Simulation summary

WTiSe4 in P-6m2 by DFT-PBE (remark: doubtful) => density of states N(E) averaged over approximately EF ± 0.2 eV 0.181 states/eV per atom
Pb2BiNbO6 in P4/mmm by LAK => density of states N(E) averaged over approximately EF ± 0.2 eV 0.170 states/eV per atom